the reaction Si3H8* → SiH3SiH2* + SiH3* on Si-terminated CoSi2(111) precovered with 3.4 acac per nm², 1.49 nm² cell, acac: acetylacetonate / rev-vdW-DF2 (remark: the layer has a lower arrangement that the search missed; the barrier may be too low, as DFT didn't follow the whole path) / Si-Si distance in the transition state (breaking bond) 2.89 Å / magnitude of the transition state's imaginary frequency (rigid slab) 157 cm-1 / net Bader charge on the adsorbate in the transition state -0.36 e / zero-point correction to the forward barrier -0.04 eV
reaction Si2H6* → 2 SiH3* on Ni-terminated δ-Ni2Si(100) (axes b < a < c) precovered with 13.4 Si per nm², surface cell area 1.05 nm² / rev-vdW-DF2 / Si-Si distance in the transition state (breaking bond) 2.61 Å / magnitude of the transition state's imaginary frequency (rigid slab) 239 cm-1 / net Bader charge on the adsorbate in the transition state 0.15 e / zero-point correction to the forward barrier -0.03 eV